Simulation summary

At the r2SCAN level, Zr3Ru2Rh in P4/mmm shows a mean Zr Bader volume of 13.2 Å^3, a mean Ru Bader volume of 21.7 Å^3 and a mean Rh Bader volume of 21.5 Å^3.